Simulation summary

tetragonal MnFe₂Ni₃ (P4/mmm), (1 0 1)-oriented surface, 9.5 Å thick film
functional: SCAN+rVV10
E_vac − EF: 4.40 eV

Cu6Al (R-3m)
functional: PET-MAD-S 1.6 (machine-learned potential)
formation enthalpy: -0.01 eV atom⁻¹